r²SCAN gives Fe4AsPCl2 (No. 99) (NM calculation) a density of states within about 0.4 eV of the Fermi energy of 0.708 states/eV per atom.
PBE+rVV10L predicts that TaNbSSe3 (P3m1) (+3% biaxial strain in the (0001) plane) (remark: doubtful) has a density of states within about 0.4 eV of the Fermi energy of 0.698 states/eV per atom.
GGA-PBE predicts that Sn5SbAs6 (No. 8) ((100)-plane biaxial strain: +0.5%) has a density of states within about 0.4 eV of the Fermi energy of 0.395 states/eV per atom, a ΔE vs. the undeformed cell of 0.261 meV atom⁻¹ and a mean biaxial stress (tension positive) of 0.291 GPa.
WC predicts that RuCoPd2Si8 (No. 10) (2.5 GPa) has a density of states within about 0.4 eV of the Fermi energy of 0.281 states/eV per atom.
vdW-DF predicts that TiPt3S6Se2 (No. 156) ((0001)-plane biaxial strain: +1.2%) (remark: doubtful) has a density of states within about 0.4 eV of the Fermi energy of 0.225 states/eV per atom.
r²SCAN gives Sr3Ti2RuO9 (No. 123) a density of states within about 0.4 eV of the Fermi energy of 0.104 states/eV per atom, a spin polarization around the Fermi energy of -53.35 % and a largest local magnetic moment (spin contribution) of 1.106 Bohr magnetons.
r²SCAN gives Pb5Ge11 (No. 156) ((0001)-plane biaxial strain: +3%) a density of states within about 0.4 eV of the Fermi energy of 0.156 states/eV per atom and a mean biaxial stress (tension positive) of 2.893 GPa.
GGA-PBE gives rutile VO2 (ferromagnetic (001) sheets with alternating magnetization) (remark: doubtful: the cell isn't fully relaxed) a density of states within about 0.4 eV of the Fermi energy of 0.778 states/eV per atom, a largest local magnetic moment (spin contribution) of 0.236 Bohr magnetons and an energy difference E − EFM (reference initialized as FM) of 105.7 meV per V atom.
GGA-PBEsol gives LiNi6In3Sb3 (P-6m2) a density of states within about 0.4 eV of the Fermi energy of 0.498 states/eV per atom.
GGA-PBEsol gives Mo2ZrN3 (P-3m1) a density of states within about 0.4 eV of the Fermi energy of 0.547 states/eV per atom.
LDA predicts that HfZr2NbSe8 (No. 25) (remark: doubtful) has a density of states within about 0.4 eV of the Fermi energy of 0.392 states/eV per atom.
PBE+D3(BJ) predicts that Ti2VMoS8 (P3m1) has a density of states within about 0.4 eV of the Fermi energy of 0.302 states/eV per atom, a spin polarization around the Fermi energy of -7.06 % and a largest local magnetic moment (spin contribution) of 0.751 Bohr magnetons.
GGA-PBEsol gives RhCo (No. 123) a density of states within about 0.4 eV of the Fermi energy of 1.589 states/eV per atom, a spin polarization around the Fermi energy of -13.73 % and a largest local magnetic moment (spin contribution) of 1.715 Bohr magnetons.
LDA (VWN) predicts that SrMgPt6O8 (No. 200) (remark: doubtful) has a density of states within about 0.4 eV of the Fermi energy of 0.229 states/eV per atom.
SCAN predicts that Si6Ge3CSn2 (No. 8) has a density of states within about 0.4 eV of the Fermi energy of 0.098 states/eV per atom.
GGA-PBE predicts that Ti3C2Si (P63/mmc) (+1.5% biaxial strain in the (11-20) plane, other dimensions held) has a density of states within about 0.4 eV of the Fermi energy of 0.328 states/eV per atom, a ΔE vs. the undeformed cell of 7.244 meV atom⁻¹ and a mean biaxial stress (tension positive) of 6.300 GPa.
GGA-PBE gives Ti2C (No. 227) a density of states within about 0.4 eV of the Fermi energy of 0.525 states/eV per atom.
PW91 gives PtNi3 (No. 12) (FM) a density of states within about 0.4 eV of the Fermi energy of 1.489 states/eV per atom, a spin polarization around the Fermi energy of -59.11 % and a largest local magnetic moment (spin contribution) of 0.785 Bohr magnetons.
PBE+D2 predicts that AlB5P6 (No. 38) has a density of states within about 0.4 eV of the Fermi energy of 0.062 states/eV per atom.
LDA gives NbMo3S8 (P-6m2) (remark: doubtful) a density of states within about 0.4 eV of the Fermi energy of 0.189 states/eV per atom.
LDA gives ordered Ga1.5Al1.5N2Sb (No. 156) (2 GPa) (remark: doubtful: the average over energy may be far from the value at the Fermi level itself, and can even change the other way) a density of states within about 0.4 eV of the Fermi energy of 0.218 states/eV per atom.
rSCAN gives NbTi3O8 (No. 10) (remark: doubtful) a density of states within about 0.4 eV of the Fermi energy of 0.319 states/eV per atom.
rev-vdW-DF2 gives HfTaC2 (No. 10) (P2/m ordering) a density of states within about 0.4 eV of the Fermi energy of 0.257 states/eV per atom.
r²SCAN gives C14 ZrMn2 (No. 194) a density of states within about 0.4 eV of the Fermi energy of 0.868 states/eV per atom, a spin polarization around the Fermi energy of 16.44 % and a largest local magnetic moment (spin contribution) of 2.270 Bohr magnetons.
LDA gives RuCoIr2Si8 (No. 10) a density of states within about 0.4 eV of the Fermi energy of 0.408 states/eV per atom.
r²SCAN predicts that Cu2SnS3 (No. 8) (+2% axial strain along [100] at fixed cross-section) has a density of states within about 0.4 eV of the Fermi energy of 0.341 states/eV per atom, a ΔE vs. the undeformed cell of 2.204 meV atom⁻¹ and a uniaxial stress σ (positive in tension) of 1.953 GPa.
rev-vdW-DF2 gives Co3SSe2 (P4/nmm) (remark: doubtful) a density of states within about 0.4 eV of the Fermi energy of 0.974 states/eV per atom and a spin polarization around the Fermi energy of 13.78 %.
PBE+D3(BJ) predicts that TaReS2Se2 (P3m1) has a density of states within about 0.4 eV of the Fermi energy of 0.651 states/eV per atom, a spin polarization around the Fermi energy of 4.74 % and a largest local magnetic moment (spin contribution) of 0.209 Bohr magnetons.
GGA-PBEsol predicts that HfTi2C3 (No. 12) (+2% axial strain along [100] at fixed cross-section) (remark: doubtful: the k-mesh, or the interpolation on it, may be too coarse) has a density of states within about 0.4 eV of the Fermi energy of 0.165 states/eV per atom.
WC gives RuCo2NiSi8 (No. 10) (-3.6% biaxial (100) strain at constant perpendicular cell length) a density of states within about 0.4 eV of the Fermi energy of 0.319 states/eV per atom.
GGA-PBEsol gives Sr3Zr2NbO9 (No. 164) a density of states within about 0.4 eV of the Fermi energy of 0.193 states/eV per atom.
LDA gives NiAg11Sn3Sb (No. 6) (-3% biaxial (100) strain at constant perpendicular cell length) a density of states within about 0.4 eV of the Fermi energy of 0.306 states/eV per atom.